With HSE06 under pressure (with r²SCAN's cells and pressures), we obtain for cubic CaTiO₃ [Pm3̄m, #221] a dE_g/d ln V of the lowest direct gap (HSE06) of -1.98 eV.
Calculations on the cesium dysprosium oxide CsDyO₂ [P6₃/mmc, #194] with HSE06 under pressure (with r²SCAN+rVV10's cells and pressures) (remark: 4f levels left out) yield a dE_g/d ln V of the lowest direct gap (HSE06) of -1.47 eV.
Calculations on the calcium neodymium niobium oxide Ca₂NdNbO₆ [P2₁, #4] with HSE06 under pressure (with r²SCAN's cells and pressures) (remark: 4f levels left out) yield a dE_g/d ln V of the lowest direct gap (HSE06) of -2.14 eV.
With HSE06 under pressure (with r²SCAN's cells and pressures), we obtain for the barium vanadium nitride BaVN₂ [Cmce, #64] a dE_g/d ln V of the lowest direct gap (HSE06) of 0.67 eV.